First-principles data

| formula | space group | theory | result |
|---|---|---|---|
| BaSnSeS | P6$_3$mc, no. 186 | r2SCAN+rVV10 shifted to the HSE06 gap | computed onset above band gap 0.32 eV; onset of direct absorption at 10 per μm 1.80 eV; direct absorption at 589 nm 26 per μm; efficiency of an ideal solar cell 0.5 μm thick by direct absorption 23.3 % |
| Y$_{10}$Si$_3$Sb$_3$ | P-62m, no. 189 | DFT (r2SCAN) | reflectance (450 nm) 43 %; reflectance (550 nm) 39 %; reflectance (633 nm) 45 %; reflectance (650 nm) 45 % |